First-principles data

MACE-MPA-0 (machine-learned potential) run on BaCo2CN [Fmmm], -3% biaxial strain in the (001) plane finished: volume = 16.5 Å³/atom
PBEsol run on Cs2Tl2Br3Cl3 [Fmm2] finished: volume = 36.0 Å³/atom
PBE run on AuIn8Sb [C222] finished: density of states within about 0.2 eV of the Fermi level = 0.478 states/eV per atom
PBEsol run on MgSiPAs [R3m], ε_biax = +3% in the (0001) plane finished: strain normal to the (0001) plane = -1.761 %
vdW-DF-cx run on Mg4PbSi [R3m], with the lattice vectors of In4PbSi finished: density of states within about 0.2 eV of the Fermi level = 0.476 states/eV per atom
PET-MAD-S 1.6 (machine-learned potential) run on WTiO4 [I-4m2], external pressure of 5 GPa finished: volume = 10.7 Å³/atom
PET-OMat-S (machine-learned potential) run on CdCoS2 [R3m] finished: energy of formation = -0.32 eV/atom
PBEsol run on Eu2AgCuAs2 [P-6m2] finished: theoretical band gap = 0.00 eV
PBEsol run on hcp Co, +2% [0001] uniaxial strain, lateral dimensions fixed finished: net moment = 1.59 μB/atom; vs measured: unstrained Co (hcp, P63/mmc): saturation moment per atom = 1.7 μB
revPBE+D3(BJ) run on NaBiSSe [R3m] finished: theoretical smallest direct gap = 1.544 eV
MACE-MPA-0 (machine-learned potential) run on AuSbSn2O6 [Pmm2] (remark: without LO-TO splitting) finished: top optical phonon = 716 cm-1
LDA (VWN) run on ZnPbS2 [P4mm], external pressure of 4 GPa finished: theoretical band gap = 0.00 eV